{"compound": "pristine Rh(111)", "system": "surface Rh atom (bonded to 9 Rh, and to O of the adsorbate; 0.1 Å above the adsorbate-free surface's top heavy atom) beside intact adsorbed H2O2, adsorbate coverage of 1.01 per nm²", "method": "RPBE ΔSCF on r2SCAN+rVV10 geometries", "remark": "at best metastable, as a reacted form is lower", "EB(Rh 3d5/2) (EF = 0, calibrated to one experimental line) [eV]": 307.03, "ΔBE(Rh 3d5/2) vs. the substrate peak [eV]": -0.19}